DFT results

With HSE06, we obtain for MnNi3Se6 [No. 148] (remark: doubtful) a magnetization M of 0.12 μB/atom.
With r2SCAN, we obtain for YErNi6Si4 [No. 191] (remark: not the ground state) a magnetization M of 0.31 μB/atom.
Calculations on a Mn3Co3Si2(11-20) slab [No. 160] (7.9 Å film) with LDA yield a magnetization M of 1.56 μB/atom.
With r2SCAN, we obtain for a UNi2P2(100) slab [No. 139] (3.7 Å film) a magnetization M of 0.62 μB/atom.
With TM, we obtain for a FeRhPd(100) slab [No. 129] (6.7 Å film) a magnetization M of 1.32 μB/atom.
Calculations on a (10-10) film of Hf2Co3Ge (about 9 Å thick (on the ordered crystal's own axes), with Mn for the outermost Co) with HSE06 yield a magnetization M of 0.80 μB/atom.
With PBEsol, we obtain for a TiTa2Te4(110) slab [No. 12] (6.9 Å film) a magnetization M of 0.16 μB/atom.
Calculations on the (100) surface of Co2Pd6Ni [Fmmm] (7.6 Å film) with LDA yield a magnetization M of 0.75 μB/atom.
Calculations on Hf4Mn2FeCo5 [No. 12] with HSE06 yield a magnetization M of 1.07 μB/atom.
With HSE06, we obtain for a MnNi2Ga3(110) slab [No. 123] (7.7 Å film) a magnetization M of 0.58 μB/atom.
With HSEsol, we obtain for CmCd3O4 [No. 221] a magnetization M of 0.88 μB/atom.
With OFR2, we obtain for ZrFe2Al [No. 71] a magnetization M of 0.22 μB/atom.
With r2SCAN, we obtain for a LiTbSe2(11-20) slab [No. 166] (4.0 Å film) a magnetization M of 1.50 μB/atom.
With r2SCAN, we obtain for a (100) thin film of W3MoC4 (about 7 Å thick ({11-20} on the underlying hexagonal axes), with Cr for the outermost Mo) a magnetization M of 0.13 μB/atom.
Calculations on ScHfIrCo [F-43m] with TASK yield a magnetization M of 0.26 μB/atom.
With SOGGA, we obtain for La2FeCoSn2N2 [P-4m2] a magnetization M of 0.37 μB/atom.
Calculations on the (100) surface of rutile CrO2 [P42/mnm] (4.4 Å film) with PBEsol yield a magnetization M of 0.67 μB/atom.
With vdW-DF, we obtain for a sheet of TiMnSe4 [C2/m] (2 layers) a magnetization M of 0.50 μB/atom.
With r2SCAN, we obtain for a Fe4Pd4Ni(110) slab [No. 139] (11.4 Å film) a magnetization M of 1.63 μB/atom.
With vdW-DF2, we obtain for the (001) surface of CoPd2 [C2/m] (17.8 Å film) a magnetization M of 0.86 μB/atom.
With WC, we obtain for a paramontroseite vanadium(IV) oxide(100) slab (9.3 Å film) a magnetization M of 0.33 μB/atom.
With PBEsol, we obtain for a Ce2O2S(11-20) slab [No. 164] (3.9 Å film) a magnetization M of 0.40 μB/atom.
Calculations on Gd2ZrO5 [No. 63] with HSE06 yield a magnetization M of 1.75 μB/atom.
Calculations on the (11-20) surface of Cu2FeAlO4 [P-3m1] (4.2 Å film) with PBEsol yield a magnetization M of 0.37 μB/atom.